DFT results

Q: What does DFT-r2SCAN give for Ta2MnRu in P4/mmm, No. 123?
A: The magnetic moment is 0.0 μB/atom.

Q: What does DFT-HSE06 give for CsFeI3 in C2/m?
A: The magnetic moment is 0.8 μB/atom.